[HSE06] polar orthorhombic (Pca21) HfO2 with La on 6.25% of the cation sites and Nb on 6.25% of the cation sites, fully relaxed Hf28La2Nb2O64 supercell, one special quasi-random structure (remark: not checked against measurements): calculated bandgap (counting any defect levels) = 4.71 eV
[HSE06 on r2SCAN+rVV10 geometries] wurtzite GaN with B on 6.25% of the cation sites, stress-free, one quasi-random Ga45B3N48 cell, lowest unconstrained path found for polarization reversal in 48 formula units: calculated bandgap (at the transition state) = 3.27 eV
[r2SCAN+rVV10] (10-10)-oriented 180° domain wall in SiC with the wurtzite structure, IDB* boundary on {10-10}, -4% equibiaxial strain ⊥ c (remark: not checked against measurements; small changes of the gap are unreliable): calculated bandgap (of a single domain, on the supercell's k-mesh) = 2.12 eV, calculated bandgap (with the walls, on the supercell's k-mesh) = 2.26 eV, valence band maximum referenced to the monodomain VBM = -0.04 eV, CBO relative to a single domain = 0.10 eV
[HSE06 on r2SCAN+rVV10 geometries] strontium-doped ZrO2 in the polar Pca2_1 phase, Sr on 3.12% of cation sites with compensating V_O on 1.56% of O sites, (111) film, equibiaxial strain -2%, one SQS realization, cell contents Zr31SrO63 (remark: not checked against measurements): calculated bandgap (counting any defect levels) = 5.10 eV
[HSE06] P21/c-phase ZrO2 with 6.25% of cation sites Al, 3.12% of cation sites Ce and 1.56% of O sites vacant to compensate charge, fully relaxed Zr29Al2CeO63 supercell, one special quasi-random structure (remark: not checked against measurements): calculated bandgap (counting any defect levels) = 4.12 eV
[r²SCAN] gadolinium-doped ZrO2 in the polar Pca2_1 phase, Gd on 6.25% of cation sites with compensating V_O on 1.56% of O sites, -2% biaxial strain relative to the polar phase's (111) plane, lowest-energy orientation for this phase, one Zr30Gd2O63 SQS cell (remark: not checked against measurements; the best-oriented polar phase is strongly distorted; 4f levels left out): calculated bandgap (counting any defect levels) = 4.22 eV
[DD-PBE0 on r2SCAN+rVV10 geometries] Bi/Na-substituted SrTiO3 in the perovskite structure (1 Sr-site Bi and 1 Sr-site Na per 4 f.u.), unstressed, most stable arrangement identified, Pm space group (remark: not checked against measurements): calculated bandgap = 3.84 eV
[r2SCAN+rVV10] monoclinic NaNbO3 (sodium niobium oxide) in Cc, No. 9 (remark: this method missed its lab check; functionals give different space groups): calculated bandgap = 3.31 eV; vs experiment: NaNbO3 (Pbcm): band gap 3.4 eV (photoconductivity)
[HSE06 on r2SCAN+rVV10 geometries] (001) MgO/BeO superlattice in the rock-salt structure, 7 + 1 cation layers per period, relaxed at zero stress, P21 (remark: not checked against measurements; functionals give different space groups): calculated bandgap = 6.45 eV
[GGA-PBEsol] B1-phase Al0.83Sc0.17N with Gd occupying 4.17% of cation sites, fully relaxed Al38Sc8Gd2N48 supercell, one special quasi-random structure (remark: the same calculation in HSE06 missed its lab check; 4f levels left out): calculated bandgap (counting any defect levels) = 1.49 eV
[r2SCAN+rVV10] HfO2, o-phase, Pbca, antipolar, epitaxially strained to the (101) plane of the polar phase at +1% biaxial strain, in its own lowest-energy orientation (remark: not checked against measurements): calculated bandgap = 4.83 eV
[HSE06 on r2SCAN+rVV10 geometries] monoclinic P21/c Hf0.5Zr0.5O2 co-doped with Lu (6.25%) and Ta (6.25%) on the cation sublattice, fully relaxed Hf14Zr14Lu2Ta2O64 supercell, one special quasi-random structure (remark: not checked against measurements): calculated bandgap (counting any defect levels) = 5.14 eV
[LDA] antipolar orthorhombic Pbca HfO2 with a cobalt cation fraction of 6.25% and a compensating oxygen-vacancy concentration of 3.12% of O sites, fully relaxed Hf30Co2O62 supercell, one special quasi-random structure (remark: not checked against measurements): calculated bandgap (counting any defect levels) = 0.43 eV
[HSE06] monoclinic (P21/c) ZrO2 where V occupies 12.5% of the cation sites and N occupies 6.25% of the anion sites, fully relaxed Zr28V4O60N4 supercell, one special quasi-random structure (remark: not checked against measurements): calculated bandgap (counting any defect levels) = 3.82 eV
[HSE06 on r2SCAN+rVV10 geometries] antipolar o-Hf0.5Zr0.5O2 (Pbca) doped with 3.12 cat.% Ta and with N on 1.56% of the anion sites, fully relaxed Zr16Hf15TaO63N supercell, one special quasi-random structure (remark: not checked against measurements): calculated bandgap (counting any defect levels) = 5.12 eV
[HSE06 on r2SCAN+rVV10 geometries] tetragonal (P42/nmc) ZrO2 doped with Sn on 3.12% of the cation sites, plus uncompensated vacancies on 3.12% of the O sites, fully relaxed Zr31SnO62 supercell, one special quasi-random structure (remark: not checked against measurements): calculated bandgap (counting any defect levels) = 2.32 eV
[HSE06 on r2SCAN+rVV10 geometries] (La, Ta)-codoped t-HfO2 (P42/nmc) with dopants on 6.25% and 6.25% of cation sites, respectively, 0% biaxial strain relative to the polar phase's (001) plane, lowest-energy orientation for this phase, one Hf28La2Ta2O64 SQS cell (remark: not checked against measurements; the tetragonal cell is distorted, and is tetragonal only on average): calculated bandgap (counting any defect levels) = 5.59 eV
[DD-PBE0 on r2SCAN+rVV10 geometries] rutile TiO2 with 2 In_Ti and 2 H_i per 8-f.u. cell, lowest arrangement found, stress-free, space group Ima2 (remark: not checked against measurements): calculated bandgap = 3.75 eV
[HSE06 on r2SCAN+rVV10 geometries] non-polar orthorhombic (Pbcn) HfO2 with Al on 6.25% of the cation sites and compensating vacancies on 1.56% of the O sites, clamped to the polar phase's (001) plane at -1% biaxial strain, in its own lowest orientation, one quasi-random Hf30Al2O63 cell (remark: not checked against measurements): calculated bandgap (counting any defect levels) = 5.56 eV
[GGA-PBEsol] antipolar orthorhombic Pbca Hf0.5Zr0.5O2 with a lanthanum cation fraction of 6.25% and a compensating oxygen-vacancy concentration of 1.56% of O sites, +1% biaxial strain relative to the polar phase's (111) plane, lowest-energy orientation for this phase, one Hf15Zr15La2O63 SQS cell (remark: not checked against measurements): calculated bandgap (counting any defect levels) = 3.67 eV
[rev-vdW-DF2 with spin-orbit coupling] a 3-layer stack of WSi2N4 in AbBcBbA CaAbAaC AbBcBbA stacking, sites lettered from the bottom, anions in capitals (remark: not checked against measurements): calculated bandgap = 1.88 eV
[HSE06 on r2SCAN+rVV10 geometries] Lu-doped, O-deficient anatase TiO2 (2 Lu_Ti + 1 V_O in 12 f.u.), lowest-energy configuration found, zero stress, space group P1 (remark: not checked against measurements; 4f levels left out): calculated bandgap = 4.31 eV
[LDA] polar orthorhombic (Pca21) Hf0.5Zr0.5O2 with Ba on 3.12% of the cation sites and compensating vacancies on 1.56% of the O sites, (001) film at -2% biaxial strain, one quasi-random Zr16Hf15BaO63 cell (remark: not checked against measurements): calculated bandgap (counting any defect levels) = 3.84 eV
[LDA] antipolar orthorhombic (Pbca) ZrO2 with Li on 6.25% of the cation sites and compensating vacancies on 4.69% of the O sites, stress-free, one quasi-random Zr30Li2O61 cell (remark: not checked against measurements): calculated bandgap (counting any defect levels) = 3.68 eV
[HSE06] La–Gd co-doped polar o-phase HfO2 (Pca2_1) with La on 3.12% and Gd on 3.12% of cation sites, compensated by vacancies on 1.56% of O sites, fully relaxed Hf30LaGdO63 supercell, one special quasi-random structure (remark: not checked against measurements; 4f levels left out): calculated bandgap (counting any defect levels) = 5.06 eV
[HSE06 on r2SCAN+rVV10 geometries] layered hexagonal (held flat) GaN with Gd on 8.33% of the cation sites, clamped to the wurtzite phase's (0001) plane at -1% biaxial strain, one quasi-random Ga44Gd4N48 cell (remark: this method missed its lab check; 4f levels left out): calculated bandgap (counting any defect levels) = 3.10 eV
[HSE06 on r2SCAN+rVV10 geometries] erbium-doped HfO2 in the polar Pca2_1 phase, Er on 12.5% of cation sites with compensating V_O on 3.12% of O sites, zero stress, single Hf28Er4O62 SQS, homogeneous polarization switching via Pbcm, O ions crossing the cation planes (remark: 4f levels left out): calculated bandgap (at the transition state) = 4.89 eV
[r2SCAN+rVV10] yttrium-doped HfO2 in the polar Pca2_1 phase, Y on 12.5% of cation sites with compensating V_O on 3.12% of O sites, (111) film, equibiaxial strain +2%, one SQS realization, cell contents Hf28Y4O62 (remark: not checked against measurements): calculated bandgap (counting any defect levels) = 4.26 eV
[GGA-PBEsol] wurtzite-structure GaN containing 25 at.% calcium and 25 at.% tin relative to total cations, fully relaxed Ga24Ca12Sn12N48 supercell, one special quasi-random structure (remark: the same calculation in HSE06 missed its lab check): calculated bandgap (counting any defect levels) = 0.11 eV
[HSE06] monoclinic (P21/c) Hf0.5Zr0.5O2 with Sm on 18.8% of the cation sites and compensating vacancies on 4.69% of the O sites, stress-free, one quasi-random Hf13Zr13Sm6O61 cell (remark: not checked against measurements; 4f levels left out): calculated bandgap (counting any defect levels) = 5.34 eV
[r²SCAN] tetragonal (P42/nmc) ZrO2 with La on 12.5% of the cation sites and compensating vacancies on 3.12% of the O sites, with the dopants filling adjacent cation planes in turn, normal to the polar phase's c axis, stress-free, Zr28La4O62 cell (remark: not checked against measurements; the tetragonal cell is distorted, and is tetragonal only on average): calculated bandgap (counting any defect levels) = 4.27 eV
[GGA-PBEsol] Pca2₁ ZrO2 with 6.25% Ti on the cation sites, (001) film, equibiaxial strain -1%, one SQS realization, cell contents Zr30Ti2O64 (remark: not checked against measurements): calculated bandgap (counting any defect levels) = 3.04 eV